We ran HSE06 on a Mo$_\text{i}$ center in CuAu-I Ga$_{0.5}$Al$_{0.5}$As (ordered alloy) and found that its r$_{min}$(Mo–Al), charge state q = +2 is 2.64 Å, its r$_{min}$(Mo–Ga), charge state q = +1 is 2.59 Å and its r$_{min}$(Mo–Ga), charge state q = 0 is 2.53 Å.